Simulation summary

[BEEF-vdW] Ca2CoCuO4 (Immm), Immm order with 100% unlike pairs (remark: doubtful: it includes the strain energy of another functional's geometry): energy of formation = -1.79 eV/atom
[PET-OMat-S (machine-learned potential)] Nb2WMoSe8 (Pmm2) (remark: doubtful: it includes the strain energy of another functional's geometry): energy of formation = -0.70 eV/atom
[r2SCAN] Ca2LuPd7P3 (I-4m2): energy of formation = -1.00 eV/atom
[SCAN+rVV10] HfTi3CrC5 (R3m): energy of formation = -0.75 eV/atom
[r2SCAN] Mn3P (Cmcm) (remark: not the ground state): energy of formation = -0.26 eV/atom
[WC] CrPt5 (P4/mmm) (remark: doubtful: it includes the strain energy of another functional's geometry): energy of formation = -0.09 eV/atom
[RPA@r²SCAN] LaCrH6 (R-3m) (remark: not the ground state): energy of formation = -0.19 eV/atom
[r2SCAN] ordered Sn0.25Ge0.625Si0.125 (Pmm2): energy of formation = 0.07 eV/atom